DFT results

[HISS] Ca6Sn2O (P-3m1), (10-11) surface, 12.3 Å film (remark: doubtful: it includes the strain energy of another functional's geometry): surface formation energy = 0.8 J/m^2
[DFT (r2SCAN)] Ba5Mg (110) (P4/mmm), d_slab = 6.1 Å: surface formation energy = 0.3 J/m^2
[r2SCAN+D3(BJ)] RhAl3 (P63/mmc), (11-20) surface, 10.6 Å film: surface formation energy = 1.6 J/m^2
[DFT (PBEsol)] Zn2SnSiAs4 (100) (I-42m), d_slab = 11.4 Å: surface formation energy = 0.8 J/m^2
[MACE-MPA-0 (machine-learned potential)] Sc2HfIn3 (P4/mmm), (110) surface, 4.5 Å film: surface formation energy = 1.0 J/m^2
[DFT (r2SCAN)] SrPdNiGa5 (010) (Imm2), d_slab = 10.7 Å: surface formation energy = 1.1 J/m^2
[DFT (r2SCAN)] V4Fe5Ga (101) (P4/mmm), d_slab = 8.4 Å (remark: doubtful): surface formation energy = 2.4 J/m^2
[DFT (PBEsol)] IrCu3 (10-10) (P63/mmc), d_slab = 13.4 Å: surface formation energy = 2.2 J/m^2
[GAM] MoPt4 (I4/m), (100) surface, 12.4 Å film (remark: doubtful: it includes the strain energy of another functional's geometry): surface formation energy = 2.4 J/m^2
[hybrid DFT (HSE06)] RhCu3Ga3 (0001) (P63/m), d_slab = 6.2 Å (remark: doubtful: it includes the strain energy of another functional's geometry): surface formation energy = 1.0 J/m^2
[hybrid DFT (HSE06)] MgHfAs2 (10-10) (R-3m), d_slab = 6.6 Å (remark: doubtful: it includes the strain energy of another functional's geometry): surface formation energy = 1.2 J/m^2
[PET-OMat-S (machine-learned potential)] In4HgSe3 (010) (Pmn21), d_slab = 8.0 Å: surface formation energy = 0.2 J/m^2
[r2SCAN+rVV10] Ru2Co5 (10-11) (R-3m), d_slab = 11.0 Å (remark: doubtful: it includes the strain energy of another functional's geometry): surface formation energy = 2.7 J/m^2
[r2SCAN+rVV10] TiCu3Al2 (10-10) (P63/mmc), d_slab = 3.5 Å: surface formation energy = 2.1 J/m^2
[DFT (PBEsol)] L12 TaCo3 (311) (Pm-3m), d_slab = 4.3 Å: surface formation energy = 3.2 J/m^2
[DFT (PBEsol)] Ge2STe (110) (P21/m), d_slab = 13.1 Å: surface formation energy = 0.3 J/m^2
[hybrid DFT (HSE06)] Y2Ga3Al3 (0001) (R-3m), d_slab = 9.3 Å (remark: doubtful: it includes the strain energy of another functional's geometry): surface formation energy = 1.1 J/m^2
[DFT (r2SCAN)] SrAg2Bi2 (P4/nmm), (100) surface, 4.7 Å film: surface formation energy = 0.5 J/m^2
[hybrid DFT (HSE06)] TiVInC (11-20) (P63mc), d_slab = 7.6 Å (remark: doubtful: it includes the strain energy of another functional's geometry): surface formation energy = 2.3 J/m^2
[rev-vdW-DF2] RuCuAl2 (110) (Fm-3m), d_slab = 8.4 Å (remark: doubtful: it includes the strain energy of another functional's geometry): surface formation energy = 1.6 J/m^2
[PET-OMat-S+D3(BJ) (machine-learned potential)] Sr3P2 (10-10) (P-3m1), d_slab = 17.6 Å: surface formation energy = 1.2 J/m^2
[PET-OMat-S (machine-learned potential)] CoPSe (001) (Pbca), d_slab = 11.1 Å: surface formation energy = 0.6 J/m^2
[PET-MAD-S 1.6 (machine-learned potential)] Ti6GaN (11-20) (R-3), d_slab = 7.7 Å: surface formation energy = 2.3 J/m^2
[DFT (r2SCAN)] Ti4Mo (010) (P21/m), d_slab = 4.4 Å: surface formation energy = 1.9 J/m^2
[SCAN+rVV10] RbTlAu2I4 (001) (I222), d_slab = 13.0 Å (remark: doubtful: it includes the strain energy of another functional's geometry): surface formation energy = 0.2 J/m^2
[DFT (r2SCAN)] WMoGe2Si2 (110) (P4/mmm), d_slab = 9.2 Å: surface formation energy = 2.1 J/m^2
[HSE12s] Au6Ag5Ge (010) (C2/m), d_slab = 4.3 Å (remark: doubtful: it includes the strain energy of another functional's geometry): surface formation energy = 0.9 J/m^2
[HISS] TaNb5W2 (100) (I4/mmm), d_slab = 6.9 Å (remark: doubtful: it includes the strain energy of another functional's geometry): surface formation energy = 2.9 J/m^2
[DFT (LDA)] ScTiCo2 (Fm-3m), (110) surface, 6.4 Å film (remark: doubtful: it includes the strain energy of another functional's geometry): surface formation energy = 2.2 J/m^2
[DFT (r2SCAN)] Y6AlSb2 (10-10) (P-62m), d_slab = 7.1 Å: surface formation energy = 0.9 J/m^2
[DFT (r2SCAN)] Au5Zn2Al2 (001) (C2/m), d_slab = 10.4 Å (remark: doubtful: the cells may differ in a second way, such as a distortion that only some of them made, so their differences needn't come from the stated change): surface formation energy = 0.7 J/m^2
[HSEsol] Sr2Cu (101) (I4/mcm), d_slab = 7.7 Å (remark: doubtful: it includes the strain energy of another functional's geometry): surface formation energy = 0.4 J/m^2